| Crystal | Symmetry | System | measured | Theory | Remark | Result |
|---|---|---|---|---|---|---|
| Ca₈Ni₁₅O₂₁(BO₅)(O₂)₇ | #1 | - | - | r2SCAN+U | - | rigidity modulus 35 GPa; tensile modulus 94 GPa |
| stannous oxide (SnO) | #198 | - | SnO (P4/nmm): smallest direct gap 2.5 eV | HSE06 hybrid DFT | - | computed smallest valence-to-conduction band separation at the same k-point 2.90 eV |
| rhodium monotelluride (RhTe) | #14 | - | - | r2SCAN+rVV10 | - | enthalpy of formation -0.4 eV/atom |
| Li₃₁GdPO₈Cl₁₅ | #99 | - | - | r2SCAN meta-GGA | the magnetic order is undecided | net magnetization 0.1 Bohr magnetons per atom |
| BiRh3Te2 | Cmcm | (100) surface | - | r2SCAN+rVV10 | perhaps lowered by a distortion | surface energy 0.8 J m-2 |
| Lu₂HfSnS₆ | #26 | - | - | r2SCAN+rVV10 | - | mean atomic volume 23 Å3/atom |
| ordered Rb₀.₄K₀.₆ReO₄ | #82 | - | - | r2SCAN meta-GGA | - | mean atomic volume 18 Å3/atom |
| Sc₂Hf₃ (100) surface | #63 | - | - | r2SCAN meta-GGA | - | surface energy 1.2 J m-2 |